Calculated properties

* Ni(iPr-dad)2 adsorbed on Al-terminated Ni2Al3(10-11), iPr-dad: 1,4-diisopropyl-1,4-diazabutadiene: rev-vdW-DF2 smallest bond length between Ni of the adsorbate and Al of the surface 2.53 Å, smallest bond length between N of the adsorbate and Al of the surface 1.99 Å, smallest bond length between C of the adsorbate and Al of the surface 2.35 Å, maximum C-C bond length within the adsorbate 1.54 Å, d_max(C-N) within the adsorbate 1.52 Å, d_max(Ni-N) within the adsorbate 2.17 Å